DFT results

With PET-OMAD-S (machine-learned potential), we obtain for rhombohedral ZnSnPAs in R3m a C44 of 22.47 GPa, a Poisson's ratio (Voigt–Reuss–Hill average) of 0.283, a v_L (polycrystal) of 4.414 km s⁻¹, a v_t (polycrystal) of 2.429 km s⁻¹ and a Debye temperature from elastic wave velocities of 281.2 K. Calculations on Mg3Zn3S4Te2 in P3m1 with GGA-PBEsol (remark: without LO-TO splitting) yield an ω_max(Γ) of 391 cm^-1. Calculations on triclinic Zn2Cd2SeS3 in P1 with Stillinger-Weber (force field) yield a V/N of 23.1 Å³ per atom. Calculations on hexagonal Hf4InSnN2 in P-6m2 with PET-OMat-S (machine-learned potential) yield a Hill shear modulus of 73.47 GPa, a modulus of elasticity (Hill average) of 188.4 GPa, a C11 of 231.7 GPa, a C12 of 88.73 GPa, a C13 of 109.3 GPa and a C33 of 220.5 GPa. Calculations on AuBr in I41/amd (on the lattice of AuCl) with HSE06@PBE yield a computed E_g (direct) of 1.767 eV. Calculations on monoclinic Ga2Zn in C2/m with HSE06 hybrid DFT yield a DOS near E_F (about ±0.2 eV) of 0.307 states/eV per atom. With rVV10, we obtain for trigonal HfTaSnSe6 in P3m1 a V/N of 25.3 Å³ per atom. With DFT-LDA, we obtain for Rh2AlSi2 in P-3m1 a DOS near E_F (about ±0.2 eV) of 0.222 states/eV per atom. With GGA-PBEsol, we obtain for orthorhombic ordered Cs0.5Rb0.5S in Pmc21 a softest optical mode frequency at q = 0 (negative if unstable) of 27.26 cm^-1, an average electronic part of the relative permittivity of 4.021 and a long-wavelength index of refraction (isotropic average) of 2.005. With r2SCAN meta-GGA, we obtain for Ruddlesden-Popper Ba2ZrO4 in I4/mmm (+2% uniaxial strain along [100], other dimensions held) an avg. NN distance r_NN of 2.265 angstrom and a largest Ba–ligand distance in the first coordination shell of 3.000 angstrom. Calculations on Ga4As3P in Cm with r2SCAN meta-GGA yield a V/N of 22.1 Å³ per atom. Calculations on antiperovskite Ti3InN (+2% isotropic strain within the (001) plane) with r2SCAN meta-GGA (remark: doubtful) yield a softest optical mode frequency at q = 0 (negative if unstable) of 148.6 cm^-1. With HSE06 hybrid DFT, we obtain for hexagonal MgZr2C in P63/mmc (remark: doubtful: it includes the strain energy of another functional's geometry) a formation energy from the elements of -0.57 eV/atom. Calculations on tetragonal Co5Al4Pb in P4/mmm with MACE-MPA-0 (machine-learned potential) yield a formation energy from the elements of -0.30 eV/atom. Calculations on tetragonal Hf5ScRu4Ga2 in I4/mmm with PET-OMat-S (machine-learned potential) yield a V/N of 17.5 Å³ per atom. Calculations on monoclinic SrCaAu2Sb2 in Cm with r2SCAN+SOC (remark: doubtful: the cell and its end members may not have kept one structure) yield a SrAuSb–CaAuSb mixing energy (P-6m2 endmembers as reference) of 7.143 meV atom⁻¹. With WC, we obtain for orthorhombic K2LiBi in Cmcm a conduction-band effective mass of 0.10 m0. Calculations on rhombohedral Y6BiO12 in R-3 (uniaxial strain ∥ [0001]: -1.6%) with MACE-MPA-0 (machine-learned potential) yield an elastic strain energy of 2.196 meV atom⁻¹ and a uniaxial stress (tension positive) of -3.080 GPa. Calculations on tetragonal ordered Hf0.5Zr1.5Cu in P4mm with r2SCAN meta-GGA yield a V/N of 19.1 Å³ per atom. With r2SCAN meta-GGA, we obtain for orthorhombic Ti2VMoN2 in Imm2 (remark: without LO-TO splitting) an ω_max(Γ) of 661 cm^-1. Calculations on trigonal Ti5VCN5 in P3m1 with GGA-PBEsol yield a formation energy from the elements of -1.64 eV/atom. Calculations on KB3S5 in P1 (+1.2% uniaxial strain along [010]) with MACE-MPA-0 (machine-learned potential) (remark: without LO-TO splitting) yield an ω_max(Γ) of 847 cm^-1. Calculations on rhombohedral ordered MgSe0.8Te0.2 in R3m with GGA-PBEsol yield a conduction-band effective mass of 0.18 m0. Calculations on hexagonal BaZnGe in P63/mmc (using the CaZnGe cell parameters) with BEEF-vdW yield a DOS near E_F (about ±0.2 eV) of 0.152 states/eV per atom.